First-principles data

[r2SCAN] tetragonal KMn2CuP2 (potassium manganese copper phosphide) [P4/nmm]: E_f = -0.5 eV atom⁻¹